First-principles data

Formula & Theory & Remark & log10 of the effective first-order rate constant in s⁻¹ for 100 Pa of coreactant at 200 °C & log10 of the effective first-order rate constant in s⁻¹ for 100 Pa of coreactant at 300 °C & log10 of the effective first-order rate constant in s⁻¹ for 100 Pa of coreactant at 400 °C \\
\hline
the gas-phase reaction Ga(OtBu)3 + NH3 → Ga(NH2)(OtBu)2 + tBuOH & transition-state theory on PBE0-D3(BJ) & not checked against measurements; the saddle lies below the separated products; the reactants first form a complex; the barrier from the reactants' complex may be much higher & 5.4 & 4.9 & 4.6 \\
gas-phase reaction Al(iPr)3 + H2O → Al(iPr)2(OH) + C3H8 & transition-state theory on CCSD(T)//PBE0-D3(BJ) & not checked against measurements; the reactants first form a complex; the barrier from the reactants' complex may be much higher & 3.2 & 2.9 & 2.8 \\